Crystal & Case & Functional & Remark & Axial component b of the ¹⁸¹Ta hyperfine tensor (A∥ = A$_{iso}$ + 2b) [MHz] \\
\hline
m-HfO$_{2}$ & (Al$_\text{Hf}$ + Ta$_\text{Hf}$) complex, charge +1, spin 1/2, about C1 symmetry, nucleus: Ta with 7 O at 1.95 to 2.24 Å, part of the defect, 4.04 Å from the atom with the most spin & DFT-HSE06 & transition-metal guests' couplings missed their lab check; a lower, rearranged state exists; the isotropic part lacks core polarization; in a test radical the isotropic part was over 25% off the all-electron value & 0.28 \\